Calculations on HfZrTiN3 (Imm2) with SevenNet-l3i5 (machine-learned potential) yield a shear modulus (Hill average) of 126.8 GPa, a Young's modulus (Hill average) of 325.6 GPa, a Poisson's ratio (Hill average) of 0.283, a longitudinal speed of sound in a polycrystal of 6.892 km/s, a transverse speed of sound in a polycrystal of 3.788 km/s and an elastic Debye temperature of 560.9 K.
Calculations on K2WAgI6 (potassium tungsten silver iodide) (Fm-3m) with PET-MAD-S 1.6 (machine-learned potential) yield a shear modulus (Hill average) of 7.50 GPa, a Young's modulus (Hill average) of 20.40 GPa, an elastic constant C11 of 40.48 GPa, an elastic constant C12 of 16.26 GPa and an elastic constant C44 of 5.39 GPa.
With MACE-MPA-0 (machine-learned potential), we obtain for SrPbHf2O6 (P4/mmm) a shear modulus (Hill average) of 90.26 GPa, a Young's modulus (Hill average) of 229.7 GPa, an elastic constant C11 of 324.8 GPa, an elastic constant C12 of 92.87 GPa, an elastic constant C13 of 89.64 GPa and an elastic constant C33 of 320.0 GPa.
With EAM (force field), we obtain for Fe (Fm-3m) a shear modulus (Hill average) of 28.67 GPa, a Young's modulus (Hill average) of 78.59 GPa, an elastic constant C11 of 105.5 GPa, an elastic constant C12 of 98.75 GPa and an elastic constant C44 of 80.00 GPa. In the lab, Fe (bcc, Im-3m) shows a shear modulus of 83 GPa. In the lab, Fe (cubic) shows a Young's modulus of 205.87 GPa (298 K).
With MACE-MPA-0 (machine-learned potential), we obtain for Be4CdS4Te (R3m) a shear modulus (Hill average) of 31.88 GPa, a Young's modulus (Hill average) of 82.58 GPa, an elastic constant C11 of 102.8 GPa, an elastic constant C12 of 41.75 GPa, an elastic constant C13 of 41.69 GPa and an elastic constant C33 of 159.2 GPa.
With MACE-MPA-0 (machine-learned potential), we obtain for Mn4CdO8 (manganese cadmium oxide) (C2/m) a shear modulus (Hill average) of 28.97 GPa, a Young's modulus (Hill average) of 78.80 GPa, a Poisson's ratio (Hill average) of 0.360, a longitudinal speed of sound in a polycrystal of 5.460 km/s, a transverse speed of sound in a polycrystal of 2.554 km/s and an elastic Debye temperature of 361.9 K.
Calculations on Cs2Ni3ZrF12 (cesium nickel zirconium fluoride) (R-3m) with PET-OMat-S (machine-learned potential) yield a shear modulus (Hill average) of 25.18 GPa, a Young's modulus (Hill average) of 63.34 GPa, an elastic constant C11 of 85.07 GPa, an elastic constant C12 of 31.88 GPa, an elastic constant C13 of 23.40 GPa and an elastic constant C33 of 68.33 GPa.
Calculations on Sr2NbSnO6 (strontium niobium tin oxide) (P4/mmm) with MACE-MPA-0 (machine-learned potential) yield a shear modulus (Hill average) of 72.06 GPa, a Young's modulus (Hill average) of 182.9 GPa, an elastic constant C11 of 227.8 GPa, an elastic constant C12 of 106.4 GPa, an elastic constant C13 of 65.17 GPa and an elastic constant C33 of 259.8 GPa.